When Ga₂CrSbO₈ (space group #65) is calculated with r2SCAN+U, the zz component of the Ga electric-field-gradient tensor in its principal axis system is -1.92 ×10²¹ V/m², the quadrupole asymmetry parameter for gallium is 0.19, the abs(CQ) for Ga is 7.95 MHz, the highest Ga NQR frequency is 4.00 MHz, the zz component of the Cr electric-field-gradient tensor in its principal axis system is 3.46 ×10²¹ V/m² and the quadrupole asymmetry parameter for chromium is 0.08.

We ran r2SCAN on Y4AsSe3 (space group Cmmm) and found that its reflectance at 450 nm is 14 %, its reflectance at 550 nm is 10 %, its reflectance at 633 nm is 52 % and its reflectance at 650 nm is 59 %.